crystal, space group, method, result
cubic LiCa2In, "Fm-3m, #225", HSE06, theoretical band gap 0.00 eV
trigonal Hf(SeO3)2, "P-3, #147", r2SCAN+rVV10, formation enthalpy -1.82 eV atom⁻¹